r2SCAN gives fluorite-type platinum dialuminide (space group Fm-3m, cubic) (+2.4% uniaxial strain along [111]) a density of states within about 0.2 eV of the Fermi level of 0.379 states/eV per atom, a mean Fermi velocity of 10.24 10⁵ m/s, an energy relative to the unstrained cell of 4.233 meV/atom and a uniaxial stress, positive in tension of 3.073 GPa. BEEF-vdW predicts that Na2ClBr (space group R-3m) has a volume of 25.4 Å³/atom. SevenNet-l3i5 (machine-learned potential) gives Li2Cd2PBi (space group R3m, rhombohedral) a lowest optical phonon at the zone centre (negative if imaginary) of 34.85 cm⁻¹. r2SCAN gives In3BN2P2 (space group Pm, monoclinic) an energy of formation of -0.12 eV/atom. r2SCAN predicts that VZrB4 (space group Immm, orthorhombic) (on the lattice of TaVB4) has a density of states within about 0.2 eV of the Fermi level of 0.308 states/eV per atom, a Drude plasma energy (mean over directions) of 5.575 eV and a resistivity times mean free path, ρλ (mean over directions) of 9.728 10⁻¹⁶ Ω m². r2SCAN predicts that HgCd5S5Se (space group P3m1, trigonal) (remark: without LO-TO splitting) has a top optical phonon of 292 cm-1. PBEsol predicts that Al3PSb2 (space group P3m1, trigonal) (-1.6% uniaxial strain along [0001]) (remark: without LO-TO splitting) has a top optical phonon of 434 cm-1. PBEsol predicts that CaYB2O6 (space group R-3) has an elastic constant C44 of 41.46 GPa, a Poisson's ratio (Hill average) of 0.330, a longitudinal speed of sound in a polycrystal of 6.705 km/s, a transverse speed of sound in a polycrystal of 3.377 km/s and an elastic Debye temperature of 490.5 K. WC gives MoTiSi3C5 (space group P3m1, trigonal) (+2% biaxial strain in the (0001) plane) a density of states within about 0.2 eV of the Fermi level of 0.312 states/eV per atom. PET-OMAD-S (machine-learned potential) gives AlSc2N3 (space group P-3m1, trigonal) an energy of formation of -1.80 eV/atom. vdW-DF predicts that Zr3TiN2 (space group Amm2) has an energy of formation of -1.38 eV/atom. HSE03 predicts that AuMnSc2C (space group P4/mmm, tetragonal) (at 4 GPa) (remark: not the ground state; without LO-TO splitting) has a top optical phonon of 674 cm-1.